With PET-OMat-S (machine-learned potential), we obtain for monoclinic IrCoGeSi [P21] (+1.5% strain applied along the [100] axis) a V/N of 13 Å³ per atom.
With rigid-ion Morse (force field), we obtain for tetragonal BaCaTi2O6 [P4/mmm] ((001) biaxial strain, ε = +1.5%) a V/N of 12 Å³ per atom.
With EAM (force field), we obtain for Fe6CoPt [P4/mmm] (remark: without LO-TO splitting) a highest Γ-point phonon frequency of 324 1/cm.
Calculations on cubic CsLiCrO4 [F-43m] ((111) biaxial strain, ε = +3%) with HSEsol yield a calculated bandgap of 4.1 eV.
Calculations on monoclinic Cd3SSeTe [Cm] with PBE yield a mass per unit volume of 5.218 g/cm3, a mean nearest-neighbor separation of 2.644 angstrom, a lattice parameter along the a axis of 14.67 angstrom, a b lattice parameter of 4.423 angstrom, a c of 6.239 angstrom and an interaxial angle β in the conventional cell of 115.1 deg.
With PET-MAD-S 1.6 (machine-learned potential), we obtain for o-ZrRuP (-1% strain applied along the [001] axis) a V/N of 15 Å³ per atom.
Calculations on cubic HfPtSi [F-43m] with PBEsol yield an electron band mass of 1.03 m₀.
With BLYP, we obtain for HfTiMo2 [P2/m] (at 6 GPa) a near-Fermi-level density of states (DOS, window half-width ≈ 0.2 eV) of 1.079 states/eV per atom.
With PET-OMat-S (machine-learned potential), we obtain for WS3 [P4/ncc] (at 1.5 GPa) a V/N of 24 Å³ per atom.
Calculations on tetragonal ordered Si0.5Ge0.5 [I-4m2] with PBE0 yield a calculated bandgap of 1.8 eV. As measured, Si0.5Ge0.5 (alloy, amorphous) has an optical gap of 1.43 eV (film, hydrogenated a-Si,Ge:H, about 50 at.% Ge, magnetron sputtered, Tauc plot).
With PBE+D3(BJ), we obtain for orthorhombic B2NAs [Cmm2] a mass per unit volume of 3.344 g/cm3, a mean nearest-neighbor separation of 1.586 angstrom, a lattice parameter along the a axis of 2.905 angstrom, a b lattice parameter of 7.278 angstrom, a c of 5.192 angstrom and an average As-site bond length (3 nearest neighbors) of 1.894 angstrom.
With PBEsol, we obtain for tetragonal ordered Sb0.5P1.5Ga [I-4m2] a V/N of 23 Å³ per atom.
With MACE-MPA-0 (machine-learned potential), we obtain for tetragonal Pb2HfZrO6 [P4/mmm] a lowest q = 0 optical phonon frequency ν_opt (minus sign if imaginary) of -119.3 1/cm.
With rigid-ion Morse (force field), we obtain for orthorhombic BaSrZr2O6 [Cmmm] a V/N of 15 Å³ per atom.
With r2SCAN, we obtain for tetragonal KAg2AsO4 [I-42m] (+1.5% strain applied along the [110] axis) a calculated bandgap of 0.6 eV.
Calculations on In3AlGa2P6 [P31m] with PBEsol yield a calculated minimum vertical band gap of 0.961 eV.